Computed values

Compound	Symmetry	Method	Result
ZrRh6Ge4	P-6m2, No. 187	r²SCAN	d_NN(Rh–Ge) 2.41 Å; d_NN(Zr–Rh) 3.05 Å
Fr2KTlBr6	Fm-3m, No. 225	r²SCAN+rVV10	d_NN(Tl–Br) 2.73 Å; d_NN(K–Br) 3.06 Å; d_NN(Fr–Br) 4.10 Å
Sn(CH3)2(SCN)2	Pmmn, No. 59	r²SCAN+rVV10	d_NN(C–H) 1.09 Å; d_NN(C–N) 1.18 Å; d_NN(C–S) 1.60 Å; d_NN(Sn–C) 2.11 Å
Zr6IrSn	Pm-3, No. 200	r²SCAN	closest Zr–Zr contact distance 2.64 Å; d_NN(Zr–Ir) 3.06 Å; d_NN(Zr–Sn) 3.11 Å
Ba2Au4BiSb3	P-4m2, No. 115	r²SCAN+rVV10	d_NN(Au–Sb) 2.68 Å; d_NN(Au–Bi) 2.89 Å; d_NN(Ba–Au) 3.59 Å
Sr3SnS4	I4/mmm, No. 139	r²SCAN+rVV10	d_NN(Sn–S) 2.97 Å; d_NN(Sr–S) 2.98 Å
KMgInP2	C2/m, No. 12	r²SCAN+rVV10	d_NN(Mg–P) 2.54 Å; d_NN(In–P) 2.55 Å; d_NN(K–P) 3.21 Å
Sc12C5O	C2/m, No. 12	r²SCAN	d_NN(Sc–C) 2.27 Å; d_NN(Sc–O) 2.29 Å
C9H15BN8	P-1, No. 2	r²SCAN+rVV10	d_NN(C–H) 1.08 Å; d_NN(H–B) 1.21 Å; d_NN(C–N) 1.32 Å
Er2Ti3Si4	P41212, No. 92	r²SCAN	closest Si–Si contact distance 2.48 Å; d_NN(Ti–Si) 2.55 Å; d_NN(Er–Si) 2.81 Å
Sr2NiIrZn6	R-3m, No. 166	r²SCAN	d_NN(Ni–Zn) 2.30 Å; d_NN(Ir–Zn) 2.46 Å; d_NN(Sr–Zn) 3.33 Å
SrIrV2O8	P-3m1, No. 164	r²SCAN	d_NN(V–O) 1.64 Å; d_NN(Ir–O) 1.95 Å; d_NN(Sr–O) 2.64 Å